Calculated properties

Compound; Symmetry; Case; Functional; Remark; Result
substitutional silver on an molybdenum site in a-MoN; -; averaged over the different sites; PBEsol on r2SCAN geometries; "not checked against measurements; a learned potential made the glass; some hops end in hardly any well; some hops differ from the host atom's; only 1 site gave a value; sites were chosen for an easy hop of the host's atom"; ΔQ relative to Mo self-diffusion (ΔE_m − E_b, vacancy mechanism, E_b > 0 for attraction) -2.30 eV
B–O bond scission in BO* to give B* and O* on Al-terminated γ-TiAl(110); -; -; harmonic transition-state theory on RPBE//rev-vdW-DF2; -; "log10(k_1/s⁻¹), forward step, T = 200 °C 0.6; log10(k_1/s⁻¹), forward step, T = 300 °C 2.7; log10(k_1/s⁻¹), forward step, T = 400 °C 4.1; lg(k_rev/s⁻¹) at 300 °C, site-normalised, unit coverages 3.3"
gas-phase dissociation Nb(NtBu)H2⁻ → NbH2⁻ + NtBu; -; -; ωB97M-V//ωB97X-D3(BJ); "not checked against measurements; unsure, as CCSD(T) disagrees"; D(0 K) 5.72 eV
elemental silicon; Fd-3m; ordered substitutional alloy with Zn occupying 1/16 of the Si sites, F-43m Si15Zn cell, zero net charge, (111)[11-2] shear deformation with all other strains free to relax; r²SCAN; -; "smallest silicon–zinc separation at maximum stress between atoms that were neighbours at zero strain 2.39 angstrom; length of the longest original Si–Zn bond at the stress maximum 2.48 angstrom; min. Si-Si distance at max. stress (neighbors defined at zero strain) 2.28 angstrom; d_max(Si–Si) at peak stress over the neighbour pairs of the undeformed lattice 2.44 angstrom"
the Σ3 (110) twist grain boundary in rock-salt TiN; -; -; r2SCAN + Landauer transport; "this method missed its lab check on pure metals' clean boundaries; may not be converged"; "areal resistance 2.80 fΩ m²; mean electron reflection probability 77.9 %; Landauer conductance per unit area 0.2785 ×10¹⁵ S/m²"
C2H2 on N-precovered Rh(111) (4.0 N/nm²); -; lateral cell area: 1.01 nm²; optB88-vdW//rev-vdW-DF2; the same calculation in rev-vdW-DF2 missed its lab check on clean surfaces; "adsorption energy E_ads (negative = bound) -2.45 eV; adsorption energy difference from the bare surface (positive if weaker) 0.26 eV"
amorphous InGaZnO4; -; "O atom (bonded to 3 In; to 3 In and 1 Zn without the defect; 2.25 Å from the defect) at an O vacancy (charge +2; the missing O was bonded to 2 In, 1 Ga and 1 Zn; nearest metals Ga at 2.1 Å, In at 2.4 Å, Zn at 2.6 Å, In at 2.8 Å and Zn at 3.2 Å)"; r²SCAN; "not checked against measurements; a learned potential made the glass; includes a lasting rearrangement of the glass; without the cell's charged background, about 0.2 eV higher per unit of positive charge; with the core hole its sign may differ"; "initial-state O 1s core-level binding energy shift relative to the O average in the defect-free film 0.14 eV; initial-state O 1s core-level shift (CLS) from the same atom's binding energy in the pristine structure 0.33 eV"
alpha-quartz silicon dioxide; P3_221; As_O defect, N↑ − N↓ equivalent to 1 μB at q = 0 and 0 μB at q = -1; HSE; a lower state was found; "mass-weighted displacement ΔQ between charge states 0 and -1 1.86 amu^½ Å; largest atom displacement on changing charge state, 0/-1 0.13 angstrom"
surface reaction NH(ads) → H(ads) + N(ads) on Ir(111); -; -; optB88-vdW//rev-vdW-DF2; the same calculation in rev-vdW-DF2 missed its lab check; activation energy (E_a) relative to the adsorbed reactant state 1.24 eV
m-hafnium dioxide; -; Bi_Hf defect, N↑ − N↓ equivalent to 0 μB at q = +1 and 1 μB at q = 0; HSE; one charge is never the lowest (negative U); "charge-state transition level (+/0) referenced to the VBM 2.14 eV; charge-state transition level (+/0) under the CBM 3.58 eV"
polar orthorhombic (Pca21) Hf0.5Zr0.5O2 with Sc on 12.5% of the cation sites and compensating vacancies on 3.12% of the O sites; -; (111) film at +2% biaxial strain, one quasi-random Hf14Zr14Sc4O62 cell, single domain, axis 1 the long one and 3 along the polarization as counted from fluorite; r²SCAN; "not checked against measurements; the polar phase is strongly distorted"; "piezoelectric modulus e31 -1.98 C m⁻²; piezoelectric modulus e32 -2.20 C m⁻²; piezoelectric modulus e15 -0.22 C m⁻²; piezoelectric modulus e24 0.46 C m⁻²"
RuCp2 adsorbed on amorphous Al2O3 with 7.2 OH per nm²; -; coverage 0.90 per nm², intact; RPA+rSE@PBEsol//r2SCAN+rVV10; "not checked against measurements; one small patch, and a learned potential made the glass; the surface is metastable, as it has a lower form"; adsorption energy (negative if bound) -0.77 eV
otherwise H-covered Ge(110); -; "band of the bend of GeH bonded to two Ge (the lower in wavenumber of 2 such; one mode per cell) at the reacting site after the step GeH3* → GeH* + H2(g) (at two bonded surface atoms (Ge-GeH3 and Ge-H)), 1.4 nm² cell"; GGA-PBEsol; the product may have lower forms; harmonic normal-mode frequency 424 cm^-1
pristine Mo(110); -; ordered monolayer of the thiol C8H18S (R-SH → RS* + ½ H2, R = octyl), packing density 4.77 molecules/nm², 1 per supercell; rev-vdW-DF2; "this kind of calculation missed its lab check; such changes were mostly too negative"; work function change upon coating -2.07 eV
bare (0001) β-Si3N4; -; "surface N atom (bonded to N and 2 Si; 0.1 Å below the adsorbate-free surface's top heavy atom) beside reacted O3 (split into O (on Si) and O2 (on N and Si)), coverage 0.67 × 10¹⁴ cm⁻²"; r2SCAN on r2SCAN+rVV10 geometries; "the surface is metastable, as it has a lower form; other products may be lower; less sure, as electrons probably drifted into a level that the hole pulls down"; Bader charge on N in the core-hole state, including the charge of the hole -1.02 e
dissociative ionization of gas-phase MoF3 by electron impact to give MoF2⁺ + F + 2e⁻; -; -; ωB97M-V//ωB97X-D3(BJ); not checked against measurements; 0 K thermochemical limit for the reaction 14.12 eV
the reaction CHC(O)O* → CO2* + CH* on Ru(10-11); -; -; RPBE//rev-vdW-DF2; not checked against measurements; ΔE_rxn (species adsorbed separately) -0.70 eV
amorphous In-Ga-Zn-O (In:Ga:Zn = 5:1:6); -; "O atom (bonded to 2 In and 1 Zn; 2.36 Å from the defect) at an O vacancy (charge 0; the missing O was bonded to 3 In; nearest metals In at 1.3 Å, In at 2.2 Å, In at 3.0 Å, Zn at 3.3 Å and In at 3.3 Å)"; LAK on r2SCAN geometries; "such values missed their lab check; a learned potential made the glass; includes a lasting rearrangement of the glass"; ¹⁷O quadrupole coupling C_Q (eQV_zz/h) 4.51 MHz
a-Ga-Zn-O (cation ratio Ga:Zn = 1:5); -; "O vacancy (charge +1; the missing O was bonded to 1 Ga and 3 Zn; nearest metals Ga at 1.7 Å, Zn at 1.9 Å, Zn at 2.5 Å, Zn at 2.7 Å and Ga at 3.2 Å)"; r²SCAN; "not checked against measurements; a learned potential made the glass; this form is never the stable one in HSE06"; "rms EPR linewidth ΔB_rms (whole pattern, In, Ga and H hyperfine structure) 80.8 mT; standard deviation of the complete electron paramagnetic resonance line shape from hyperfine coupling to all indium, gallium and hydrogen nuclei but the single largest contributor 1.2 mT; spin-density participation ratio normalised to a cell of about 150 atoms 0.041"
amorphous In-Ga-Zn-O (In:Ga:Zn = 1:2:1); -; "O atom (bonded to 1 Ga and 3 Zn; 2.86 Å from the defect) at an O vacancy (charge +2; the missing O was bonded to 1 In, 1 Ga and 1 Zn; nearest metals Zn at 2.1 Å, Ga at 2.7 Å, In at 2.9 Å, Zn at 3.4 Å and Ga at 3.5 Å)"; LAK on r2SCAN geometries; "such values missed their lab check; a learned potential made the glass; includes a lasting rearrangement of the glass; the sign means little, as η is near 1"; ¹⁷O quadrupole coupling C_Q (eQV_zz/h) -0.82 MHz
bare Co(0001); -; "reaction [C2H5O]* + MoO2Cl2 → Cl* + [C2H5O]MoO2Cl at a full inhibitor layer of ethanol (bound by EtOH → C2H5O* + ½ H2; 5.4 per nm²), 1.47 nm² cell"; optB88-vdW//r2SCAN+rVV10; "not checked against measurements; the top may be a constrained point on the way into the layer"; transition-state energy relative to the separated reactants -0.30 eV
amorphous Ta2O5 with 4.7 OH per nm²; -; "reaction [C6H5N]H* + HfCl4 → [C6H5N]HfCl3* + HCl at a full inhibitor layer of aniline (bound by aniline + OH* → C6H6N* + H2O; 3.9 per nm²), 1.27 nm² cell, gas at 10 Pa"; transition-state theory on optB88-vdW//r2SCAN+rVV10; "not checked against measurements; one patch of a glass that a learned potential made; the slab has a lower form; with estimated vibrations"; "log10 of the net rate per site in s⁻¹ at 150 °C, ignoring competing reactions -15.2; log10 of the net rate per site in s⁻¹ at 250 °C, ignoring competing reactions -12.4; log10 of the net rate per site in s⁻¹ at 350 °C, ignoring competing reactions -10.4"
bare Cu(110) surface; -; "reaction BuSH → SBu* + H* (by S-H scission; BuSH = butanethiol), surface cell area 1.08 nm², p = 10 Pa"; transition-state theory on rev-vdW-DF2//r2SCAN+rVV10; "this method missed its lab check on sticking probabilities; assumes that the H is carried off"; "log10 of the net rate per site in s⁻¹ at 150 °C, ignoring competing reactions 4.4; log10 of the net rate per site in s⁻¹ at 250 °C, ignoring competing reactions 4.4; log10 of the net rate per site in s⁻¹ at 350 °C, ignoring competing reactions 4.3; log10 of the net rate per site in s⁻¹ at 450 °C, ignoring competing reactions 4.3"
gaseous IrCp(C4H6); -; name: (butadiene)(cyclopentadienyl)iridium; B2GP-PLYP-D3(BJ)//ωB97X-D3(BJ); "not checked against measurements; the ion is at best metastable"; "adiabatic EA with rearrangement of the anion -0.80 eV; vertical detachment energy (VDE) of the structurally rearranged anion 1.32 eV"